At the r2SCAN level, CsPt4Si4 (space group I4/m) shows a formation energy of -0.59 eV atom⁻¹.